the NH2NH adsorbate on Ir(111) with an existing adlayer of 1.9 C5H4Me per nm² (1.61 nm² cell) was studied in rev-vdW-DF2, where its closest N(ads)–Ir(surf) contact equals 2.11 Å, its internal N-H bond length of the adsorbate equals 1.03 Å and its N–N bond length in the adsorbate equals 1.45 Å.